harmonic transition-state theory on rev-vdW-DF2 run on CCHCHCHCHCC(ads) → CCHCHCCHCC(ads) + H(ads) on the Mo(110) surface (remark: this method missed its lab check on barriers) finished: log10 of the forward rate coefficient in s⁻¹ at 200 °C = 8.3, log10 of the forward rate coefficient in s⁻¹ at 300 °C = 9.2, log10 of the forward rate coefficient in s⁻¹ at 400 °C = 9.9, log10 k_b (s⁻¹ per site, unit coverages) at 300 °C = 5.7
harmonic transition-state theory on RPBE//rev-vdW-DF2 run on decomposition of adsorbed SiCl(CH3)3 to adsorbed SiCl(CH3)2 and adsorbed CH3 on the Ru(0001) surface (remark: only an estimate, as no saddle converged; further bonds break past the saddle; the reactant is unbound in this method, so this means little) finished: log10 of the forward rate coefficient in s⁻¹ at 200 °C = -4.1, log10 of the forward rate coefficient in s⁻¹ at 300 °C = -1.5, log10 of the forward rate coefficient in s⁻¹ at 400 °C = 0.3